DFT results

formula & symmetry & theory & result \\
\hline
Cu5InGe & P4/mmm & r²SCAN & Cu 3d PDOS at EF (states/eV/Cu atom) 0.11; In 5s PDOS at EF (states/eV/In atom) 0.094; In 5p PDOS at EF (states/eV/In atom) 0.53; Ge 4s PDOS at EF (states/eV/Ge atom) 0.058; Ge 4p PDOS at EF (states/eV/Ge atom) 0.50 \\
Ho2Ni12P7 & P-6 & r²SCAN & Ho 5d PDOS at EF (states/eV/Ho atom) 0.40; Ni 3d PDOS at EF (states/eV/Ni atom) 0.54; P 3p PDOS at EF (states/eV/P atom) 0.28 \\
Zr4Cu2C & Fd-3m & r²SCAN & Zr 4d PDOS at EF (states/eV/Zr atom) 0.87; Cu 3d PDOS at EF (states/eV/Cu atom) 0.15; C 2p PDOS at EF (states/eV/C atom) 0.056 \\
Zr2CoAs & Amm2 & r²SCAN & Zr 4d PDOS at EF (states/eV/Zr atom) 0.60; Co 3d PDOS at EF (states/eV/Co atom) 0.44; As 4s PDOS at EF (states/eV/As atom) 0.006; As 4p PDOS at EF (states/eV/As atom) 0.032 \\
CrMn2Co3 & Cmmm & r²SCAN & Cr 3d PDOS at EF (states/eV/Cr atom) 1.17; Mn 3d PDOS at EF (states/eV/Mn atom) 0.37; Co 3d PDOS at EF (states/eV/Co atom) 0.29 \\
TiMnRuRh & F-43m & r²SCAN & Ti 3d PDOS at EF (states/eV/Ti atom) 0.95; Mn 3d PDOS at EF (states/eV/Mn atom) 0.41; Ru 4d PDOS at EF (states/eV/Ru atom) 0.84; Rh 4d PDOS at EF (states/eV/Rh atom) 0.60 \\
Cu3Ag2Al2 & C2/m & r²SCAN & Cu 3d PDOS at EF (states/eV/Cu atom) 0.084; Ag 4d PDOS at EF (states/eV/Ag atom) 0.048; Al 3p PDOS at EF (states/eV/Al atom) 0.39 \\
MnIr4Al3 & I4/mmm & r²SCAN & Mn 3d PDOS at EF (states/eV/Mn atom) 0.22; Ir 5d PDOS at EF (states/eV/Ir atom) 0.17; Al 3p PDOS at EF (states/eV/Al atom) 0.072 \\
Pd5Al2Si & Pbam & r²SCAN & Pd 4d PDOS at EF (states/eV/Pd atom) 0.25; Al 3p PDOS at EF (states/eV/Al atom) 0.40; Si 3p PDOS at EF (states/eV/Si atom) 0.29 \\
La2PdGe3 & Imm2 & r²SCAN & La 5d PDOS at EF (states/eV/La atom) 0.59; La 4f PDOS at EF (states/eV/La atom) 0.064; Pd 4d PDOS at EF (states/eV/Pd atom) 0.15; Ge 4s PDOS at EF (states/eV/Ge atom) 0.030; Ge 4p PDOS at EF (states/eV/Ge atom) 0.16 \\
Ba2BiAs & Cmcm & r²SCAN+rVV10 & Ba 5d PDOS at EF (states/eV/Ba atom) 0.079; Bi 6s PDOS at EF (states/eV/Bi atom) 0.006; Bi 6p PDOS at EF (states/eV/Bi atom) 0.24; As 4s PDOS at EF (states/eV/As atom) 0.011; As 4p PDOS at EF (states/eV/As atom) 0.073 \\
TiW4Cr & C2/m & r²SCAN & Ti 3d PDOS at EF (states/eV/Ti atom) 0.61; W 5d PDOS at EF (states/eV/W atom) 0.31; Cr 3d PDOS at EF (states/eV/Cr atom) 0.60 \\